CF$_3$⁻ + Te(CF$_3$) fragmentation channel in DEA to gaseous Te(CF$_3$)$_2$ / r2SCAN-D4//ωB97X-D3(BJ) (remark: not checked against measurements) / thermodynamic threshold (T = 0 K) 0.53 eV
dissociative electron attachment to gas-phase W(CO)$_4$(PF$_3$) producing W(CO)$_4$⁻ and PF$_3$ / ωB97M-V//ωB97X-D3(BJ) (remark: not checked against measurements) / thermodynamic threshold (T = 0 K) -0.08 eV
gas-phase dissociative ionization e⁻ + SiH3(SiMe3) → SiH2(SiMe3) + H⁺ + 2 e⁻ / B2GP-PLYP-D3(BJ)//ωB97X-D3(BJ) (remark: not checked against measurements) / thermodynamic threshold (T = 0 K) 17.24 eV
the gas-phase dissociative electron attachment e⁻ + SnF3(NH2) → SnF2(NH2)⁻ + F / CCSD(T)//ωB97X-D3(BJ) (remark: not checked against measurements) / thermodynamic threshold (T = 0 K) 1.50 eV
the gas-phase ion-pair formation e⁻ + AlH(AsH3) → AlH⁻ + AsH3⁺ + e⁻ / B2GP-PLYP-D3(BJ)//ωB97X-D3(BJ) (remark: not checked against measurements; the neutral has a lower form) / thermodynamic threshold (T = 0 K) 9.73 eV
dissociative attachment of a free electron to ReCl$_2$ (gas phase, products ReCl⁻ and Cl) / PBE0-D3(BJ)//ωB97X-D3(BJ) (remark: not checked against measurements) / thermodynamic threshold (T = 0 K) 3.07 eV
gas-phase dissociative ionization e⁻ + AlH(SMe) → AlH + SMe⁺ + 2 e⁻ / B2GP-PLYP-D3(BJ)//ωB97X-D3(BJ) (remark: not checked against measurements) / thermodynamic threshold (T = 0 K) 11.55 eV
gas-phase dissociative electron attachment e⁻ + GeH2(NHMe2) → GeH(NHMe2)⁻ (as loosely held pieces) + H / B2GP-PLYP-D3(BJ)//ωB97X-D3(BJ) (remark: not checked against measurements) / thermodynamic threshold (T = 0 K) 2.70 eV
electron-induced heterolytic cleavage RuHCl$_3$ → RuHCl$_2$⁺ + Cl⁻ in the gas phase / r2SCAN-D4//ωB97X-D3(BJ) (remark: not checked against measurements; a ground state's spin is unsure) / thermodynamic threshold (T = 0 K) 8.53 eV
gas-phase dissociative ionization e⁻ + Hf(NH2)2(NMe2)2 → Hf(NH2)2(NMe2)⁺ + NMe2 + 2 e⁻ / ωB97M-V//ωB97X-D3(BJ) (remark: not checked against measurements) / thermodynamic threshold (T = 0 K) 9.65 eV
gas-phase dissociative ionization e⁻ + GeMeEt → GeMe + C2H5⁺ + 2 e⁻ / CCSD(T)//ωB97X-D3(BJ) (remark: not checked against measurements) / thermodynamic threshold (T = 0 K) 10.69 eV
gas-phase dissociative electron attachment e⁻ + HfMe4 → HfMe3⁻ + CH3 / r2SCAN-D4//ωB97X-D3(BJ) (remark: not checked against measurements) / thermodynamic threshold (T = 0 K) 2.96 eV
gas-phase dissociative electron attachment e⁻ + Ti(NMe2)2(OH) → Ti(NMe2)(OH)⁻ + NMe2 / PBE0-D3(BJ)//ωB97X-D3(BJ) (remark: not checked against measurements) / thermodynamic threshold (T = 0 K) 3.16 eV
the gas-phase dissociative electron attachment e⁻ + AlH(NMe2)2 → AlH(NMe2) + NMe2⁻ / CCSD(T)//ωB97X-D3(BJ) (remark: not checked against measurements) / thermodynamic threshold (T = 0 K) 3.45 eV
BH$_2$⁻ + AsH$_3$⁺ ion-pair channel of gas-phase BH$_2$(AsH$_3$) under electron impact / ωB97M-V//ωB97X-D3(BJ) (remark: not checked against measurements; a ground state's spin is unsure; the neutral has a lower form) / thermodynamic threshold (T = 0 K) 10.48 eV
dissociative attachment (e + CuCl → Cu⁻ + Cl, gas phase) / CCSD(T)//ωB97X-D3(BJ) (remark: not checked against measurements) / thermodynamic threshold (T = 0 K) 2.51 eV
electron-induced heterolytic cleavage GeH$_3$Cl → GeH$_2$Cl⁺ + H⁻ in the gas phase / CCSD(T)//ωB97X-D3(BJ) (remark: not checked against measurements) / thermodynamic threshold (T = 0 K) 10.80 eV
gas-phase dissociative ionization e⁻ + RuEt(CO)2 → RuEt(CO)⁺ (rearranged) + CO + 2 e⁻ / CCSD(T)//ωB97X-D3(BJ) (remark: not checked against measurements; a ground state's spin is unsure) / thermodynamic threshold (T = 0 K) 8.72 eV
the gas-phase dissociative electron attachment e⁻ + NbI → Nb + I⁻ / ωB97M-V//ωB97X-D3(BJ) (remark: not checked against measurements) / thermodynamic threshold (T = 0 K) 0.18 eV
the gas-phase dissociative ionization e⁻ + ZnBr2 → ZnBr⁺ + Br + 2 e⁻ / PBE0-D3(BJ)//ωB97X-D3(BJ) (remark: not checked against measurements) / thermodynamic threshold (T = 0 K) 12.51 eV
gas-phase EI fragmentation RuBr(CO)$_3$ + e⁻ → [Ru(CO)$_3$]⁺ + Br + 2e⁻ / B2GP-PLYP-D3(BJ)//ωB97X-D3(BJ) (remark: not checked against measurements) / thermodynamic threshold (T = 0 K) 10.60 eV
CH$_2$Br + Cl⁺ + 2e⁻ channel in the electron ionization of gas-phase CH$_2$ClBr / PBE0-D3(BJ)//ωB97X-D3(BJ) / thermodynamic threshold (T = 0 K) 16.31 eV
gas-phase dissociative electron attachment e⁻ + C4F10 → n-C4F9 + F⁻, parent molecule: decafluorobutane / B2GP-PLYP-D3(BJ)//ωB97X-D3(BJ) (remark: not checked against measurements) / thermodynamic threshold (T = 0 K) 1.81 eV
neutral loss of CO on electron ionization of gaseous CoCl(CO)$_2$ (products: CoCl(CO)⁺ + CO + 2 e⁻) / B2GP-PLYP-D3(BJ)//ωB97X-D3(BJ) (remark: not checked against measurements) / thermodynamic threshold (T = 0 K) 10.16 eV
gas-phase dissociative ionization e⁻ + Ta(OMe)3 → Ta(OMe)2 + OCH3⁺ (rearranged) + 2 e⁻ / PBE0-D3(BJ)//ωB97X-D3(BJ) (remark: not checked against measurements; a ground state's spin is unsure) / thermodynamic threshold (T = 0 K) 12.07 eV
gas-phase dissociative electron attachment e⁻ + ZnCl(OiPr) → Zn(OiPr)⁻ + Cl / CCSD(T)//ωB97X-D3(BJ) (remark: not checked against measurements) / thermodynamic threshold (T = 0 K) 2.81 eV
the gas-phase ion-pair formation e⁻ + SiH2ClI → SiHClI⁺ + H⁻ + e⁻ / PBE0-D3(BJ)//ωB97X-D3(BJ) (remark: not checked against measurements) / thermodynamic threshold (T = 0 K) 10.64 eV
gas-phase ion-pair formation e⁻ + TiCp → Ti⁺ + Cp⁻ + e⁻ / ωB97M-V//ωB97X-D3(BJ) (remark: not checked against measurements; unsure, as CCSD(T) disagrees; a ground state's spin is unsure) / thermodynamic threshold (T = 0 K) 8.20 eV
gas-phase ion-pair formation e⁻ + SnMe2(NH2) → SnMe(NH2)⁺ + CH3⁻ + e⁻ / PBE0-D3(BJ)//ωB97X-D3(BJ) (remark: not checked against measurements) / thermodynamic threshold (T = 0 K) 9.25 eV
gas-phase dissociative electron attachment e⁻ + InMe(O2CH) → InMe + O2CH⁻ / CCSD(T)//ωB97X-D3(BJ) (remark: not checked against measurements) / thermodynamic threshold (T = 0 K) -0.49 eV
gas-phase dissociative electron attachment e⁻ + Hf(NMe2)(OH)3 → Hf(NMe2)(OH)2⁻ + OH / PBE0-D3(BJ)//ωB97X-D3(BJ) (remark: not checked against measurements) / thermodynamic threshold (T = 0 K) 5.13 eV
the gas-phase dissociative electron attachment e⁻ + ZnMe(tBu) → ZnMe⁻ + tBu / B2GP-PLYP-D3(BJ)//ωB97X-D3(BJ) (remark: not checked against measurements) / thermodynamic threshold (T = 0 K) 1.77 eV